Computed values

With the Boltzmann equation for a metal (on r2SCAN's electron-phonon coupling, with PBEsol's spin-orbit correction), we obtain for RhPd2Sn4 (R-3m) (spin-orbit: if heavy) a phonon-limited resistivity at 300 K in r2SCAN, with any correction for spin-orbit coupling of 11.79 μΩ cm, a phonon-limited resistivity at 300 K along the best direction of 9.35 μΩ cm, a ratio of the highest to the lowest resistivity by direction of 2.65, a mean free path of electrons at 300 K in r2SCAN, with any correction for spin-orbit coupling of 10.8 nm, a Drude lifetime of the electrons at 300 K in r2SCAN, with any correction for spin-orbit coupling of 11.0 fs and a resistivity at 300 K of a square wire 8 nm wide in r2SCAN, with any correction for spin-orbit coupling of 20.4 μΩ cm. Calculations on the (3-1-21) surface plane of TlHg3Cd3GeSb3Se12 (R3) with r2SCAN+rVV10 yield a surface energy of 0.47 J/m2. Calculations on the (101) surface plane of HfZrSb (Pnma) with DFT (r2SCAN) yield a work function of 3.78 eV. With DFT (r2SCAN), we obtain for Tl2Sb2O(PO4)2 (P21/c) a density of 5.24 g/cm³, an energy above competing phases of 18 meV/atom and a cohesive energy of 4.59 eV/atom. Calculations on Tl2GeTa2O4(BO4)(AsO4) (P212121) with DFT (r2SCAN) yield a bulk modulus of 115 GPa. With r2SCAN+rVV10, we obtain for the (112) surface plane of LiZnPSe4 (I-4) a surface energy of 0.47 J/m2. Calculations on TlAgTiTe3 (Cmcm) with DFT (r2SCAN) yield an energy of formation of -0.47 eV/atom. With DFT (r2SCAN), we obtain for the (110) surface plane of Bi2MgO4 (P42/mbc) an ionization energy of 6.33 eV. Calculations on BeP2 (I41/a) with DFT (r2SCAN) yield a density of 2.49 g/cm³, an energy above competing phases of -215 meV/atom and a cohesive energy of 3.92 eV/atom. In the lab, BeP2 (phase not stated) shows a density of 2.49 g/cm³. With r2SCAN's bands fitted to HSE06's (with spin-orbit coupling), we obtain for GeSbTe3 (R-3) (temperature: 600, bands: hse06, carriers: holes, doping: 19) a band gap of the bands used, in HSE06 with spin-orbit coupling of 0.60 eV. With hybrid DFT (HSE06), we obtain for IrB2 (Pmmn) a density of 12.60 g/cm³. With hybrid DFT (HSE06), we obtain for TlRh5S8 (C2/m) a calculated least direct gap of 1.20 eV.